Simulation summary

When NiMn4O8 (No. 12) is calculated with HSE06, the calculated energy gap is 2.7 eV.
We ran HSE06 on Bi2MgS4 (No. 12) and found that its calculated energy gap is 2.3 eV.
We ran r2SCAN on K3NaW2O8 (No. 15) and found that its calculated energy gap is 5.6 eV.
When Nd5Tc2O12 (C2/m) is calculated with HSE06 (remark: 4f levels left out), the calculated energy gap is 1.2 eV.
When BaIr2O6 (No. 146) is calculated with HSE06, the calculated energy gap is 0.9 eV.
When RaSrCaSeO6 (No. 216) is calculated with HSE06, the calculated energy gap is 4.2 eV.
We ran HSE06 on NH4Al(BH4)4 (No. 70) and found that its calculated energy gap is 8.0 eV.
We ran HSE06 on Na3Zn4F12 (No. 204) and found that its calculated energy gap is 0.0 eV.
We ran HSE06 on UHf2S6 (No. 12) and found that its calculated energy gap is 1.7 eV.
We ran r2SCAN on monoclinic NdAl3(BO3)4 (No. 15) (remark: 4f levels left out) and found that its calculated energy gap is 5.7 eV.
We ran HSE06 on Y3FeAlS7 (No. 173) and found that its calculated energy gap is 2.5 eV.
When PbAl2Te4 (No. 125) is calculated with r2SCAN+rVV10, the calculated energy gap is 1.2 eV.